First-principles data

Crystal  Space group  Case  Functional  Result
tetragonal Cr1 F6 Pb1  I4/mmm, #139  in the unit cell of PbMoF6  DFT (PBEsol)  N(E) within ~0.2 eV of E_F 1.012 states/eV per atom; near-E_F spin polarization 100 %; shear modulus (VRH average) 15.34 GPa; isotropic Young's modulus in the Voigt–Reuss–Hill (VRH) scheme 40.49 GPa; maximum spin magnetic moment on a single atom 1.702 μ_B; ν_H 0.320
monoclinic F1 In1 Se1  C2/m, #12  -  SevenNet-0+D3(BJ) (machine-learned potential)  bulk modulus B_0 41 GPa
monoclinic C12 Cl8 N4 S2  C2/m, #12  at 3 gigapascals  r2SCAN+rVV10  volume per atom 14 A^3/atom
tetragonal Cu4 Sc1 Y1 Zr6  I4mm, #107  -  r2SCAN meta-GGA  formation energy -0.1 eV per atom
monoclinic C5 Mo1 Ta3 V1  Cm, #8  -  DFT (PBEsol)  N(E) within ~0.2 eV of E_F 0.408 states/eV per atom
triclinic Bi2 In1 Sn2 Tl1  P1, #1  -  PET-OMat-S (machine-learned potential)  volume per atom 30 A^3/atom
Ba2MoWO8  I-4  -  HSE06 hybrid DFT  computed band-gap energy 5.8 eV
orthorhombic Cd3 Mg1 S2 Te2  Pmm2, #25  -  DFT (PBEsol)  wavenumber of the lowest-lying optical phonon at the Brillouin zone centre (negative if imaginary) 24.39 cm^-1